Simulation summary

Q: What does r²SCAN give for ordered ZnIn₀.₅Al₁.₅O₄ (Cm)?
A: The lattice parameter a is 17.05 Å, the b lattice parameter is 3.142 Å, the c is 5.488 Å, the calculated density is 5.166 g/cm³, the nearest-neighbor distance averaged over all atoms is 1.908 Å and the lattice parameter β (conventional cell) is 96.51 degrees.

Task: estimate the GGA-PBEsol result for ordered Mg₀.₅Zn₀.₅O (Cm) (remark: doubtful).
Answer: directional harmonic mean hole mass ⟨1/mh*⟩⁻¹ 0.891 m₀